Compound; Space group; System; Method; Unit cell dimension a [Å]; Cell length b [Å]; c lattice constant [Å]; Average nearest-neighbor distance at the 6-coordinate dopant site [Å]; Atomic volume change ΔΩ/Ω0 [%]
ordered Sc₀.₆In₀.₄N; C2/m, monoclinic; Cd_In, 1/6 substitution; PBE; 10.27; 4.588; 7.286; 2.395; 0.329